First-principles data

We ran r2SCAN+rVV10 on double perovskite Cs2AgFeBr6 and found that its magnetic moment per atom is 0.00 μB per atom.